Simulation summary

r²SCAN predicts that Ta2W3Mo4 in P-3m1 has a volume of 16.1 Å³ per atom.